- zinc-blende BAs, vanadium substitutional on B: r²SCAN (remark: this charge state isn't settled) Bader charge on V for defect charge state q = +1 1.14 e
- ordered In₀.₅Al₀.₅P in #115, vanadium substitutional on In: r²SCAN Bader charge on V for defect charge state q = +1 1.38 e, Bader charge on V for defect charge state q = 0 1.32 e, Bader charge on V for defect charge state q = -1 1.19 e